{"compound": "Co3SiGe2", "space_group": "P-3m1", "method": "DFT (LDA)", "remark": "doubtful", "volume [Å³ per atom]": 11.2}
{"compound": "RuCo3", "space_group": "P-6m2", "method": "rVV10", "net magnetic moment [μB per atom]": 1.04}
{"compound": "Ag2ZnSiS4", "space_group": "Pc", "system": "+1.5% uniaxial strain along [001]", "method": "PBEsol+D3", "hole mass (harmonic mean over directions) [m_e]": 0.922}
{"compound": "RhAu8", "space_group": "I4/mmm", "method": "PET-OMat-S (machine-learned potential)", "lowest optical phonon at the zone centre (negative if imaginary) [cm⁻¹]": 63.66}
{"compound": "Ni2AgCuIn2", "space_group": "P-6m2", "method": "DFT (LDA)", "volume [Å³ per atom]": 14.6}
{"compound": "CuIrSnSe4", "space_group": "Imma", "method": "TPSSh", "calculated smallest direct gap [eV]": 0.864}
{"compound": "antifluorite dimagnesium carbide", "system": "ε_[111] = -2%, uniaxial", "method": "SCAN+rVV10", "calculated band gap [eV]": 0.95}
{"compound": "InSb5Te9", "space_group": "P3m1", "method": "DFT (LDA)", "remark": "doubtful: it includes the strain energy of another functional's geometry", "formation energy [eV per atom]": -0.13}